Computed values

1. one Au atom on suspended single-layer 1H-MoTe2 with two vertically aligned Te vacancies, one per face: rev-vdW-DF2 on r2SCAN+rVV10 geometries (remark: not checked against measurements; leaving the opening costs more; at its deepest site the atom has taken the place of one Mo, which it pushed off) out-of-plane migration barrier through the layer, starting at the deepest site 0.72 eV
2. one Sr atom on a perfect, vacancy-free 1T-SnS2 ML sheet (freestanding): RPBE on r2SCAN+rVV10 geometries (remark: not checked against measurements; at its deepest site an atom of Sn is displaced; a lower state that displaces an atom of the sheet isn't counted) out-of-plane migration barrier through the layer, starting at the deepest site 1.86 eV
3. single Cd atom on freestanding 1T-SnS2 monolayer with one S vacancy in the top S layer: rev-vdW-DF2 on r2SCAN+rVV10 geometries (remark: not checked against measurements; may not be converged; a lower state that displaces an atom of the sheet isn't counted) out-of-plane migration barrier through the layer, starting at the deepest site 1.22 eV
4. single Nb atom on S-deficient freestanding monolayer 1T-PtS2, with a closest pair of S atoms removed from the top and bottom surfaces: HSE06+rVV10 on r2SCAN+rVV10 geometries (remark: not checked against measurements; may not be converged; the empty opening is metastable; at its deepest site the atom has taken the place of one Pt, which it pushed off; a lower state that displaces an atom of the sheet isn't counted) out-of-plane migration barrier through the layer, starting at the deepest site 1.56 eV
5. one Co atom on a perfect, vacancy-free 1T-TiS2 ML sheet (freestanding): RPBE on r2SCAN+rVV10 geometries (remark: not checked against measurements) out-of-plane migration barrier through the layer, starting at the deepest site 1.81 eV
6. one Ru atom on free-standing monolayer 1H-MoS2 with three empty S columns about one ring: r2SCAN+rVV10 (remark: not checked against measurements; assumes that the spin changes freely; leaving the opening costs more) out-of-plane migration barrier through the layer, starting at the deepest site 1.18 eV
7. one Sc atom on free-standing monolayer h-BN with a four-atom hole (one N and its three neighbours) whose 6 rim atoms each carry one H: HSE06+rVV10 on r2SCAN+rVV10 geometries (remark: not checked against measurements; a lower state that displaces an atom of the sheet isn't counted) out-of-plane migration barrier through the layer, starting at the deepest site 0.99 eV
8. one Sn atom on free-standing monolayer 1H-MoTe2 with one Mo vacancy: HSE06+rVV10 on r2SCAN+rVV10 geometries (remark: not checked against measurements; leaving the opening costs more) out-of-plane migration barrier through the layer, starting at the deepest site 2.09 eV